Computed values

1. orthorhombic Cs₂W₂O₇(001) in Cmce: r2SCAN+U+rVV10 E_surf 0.19 J/m2
2. hexagonal LuGa₃(101̄0) in P6₃/mmc: r²SCAN E_surf 1.07 J/m2
3. monoclinic Sc₅O₆ in C2/m: r²SCAN ρ_calc 4.19 g cm⁻³, decomposition energy (negative if stable) 82 meV per atom, cohesive energy 6.81 eV atom⁻¹, total density of states (TDOS) at EF 0.36 per eV per atom
4. monoclinic Zn₂GaPN₄(302̄) in P2₁: r²SCAN E_surf 1.56 J/m2
5. cubic ThCu₄Au in F4̄3m: r²SCAN atomic volume 15.6 Å^3/atom
6. orthorhombic Sr₂Ge: r²SCAN bulk modulus 30 GPa
7. monoclinic NaLaTi₃Bi₅ in C2/m: r2SCAN+rVV10 bulk modulus 49 GPa
8. tetragonal Sc₄AsS₄ in I4/m: r2SCAN+rVV10 net magnetic moment μ 0.00 μB per atom
9. tetragonal Sc₅Pt₉ZnSn₄ in I4̄, Heᵢ: r²SCAN He binding energy (one added atom) -0.93 eV, lattice volume expansion due to a single helium interstitial 3.8 Å3, change in total magnetic moment of the cell on adding one He atom 0.00 Bohr magnetons
10. monoclinic NiB₃₆N₃₆ in C2/m: r2SCAN+rVV10 formation energy per atom -1.35 eV atom⁻¹
11. rhombohedral Sc₃InO₆ in R3: r²SCAN ρ_calc 4.80 g cm⁻³, decomposition energy (negative if stable) 44 meV per atom, cohesive energy 6.46 eV atom⁻¹
12. monoclinic As₂O₃: r²SCAN ρ_calc 3.83 g cm⁻³, decomposition energy (negative if stable) -116 meV per atom, cohesive energy 4.12 eV atom⁻¹; vs measured: density 4020 kg/m³ (monoclinic (claudetite II)), cohesive energy 4.1007 eV per atom (claudetite, 0 K)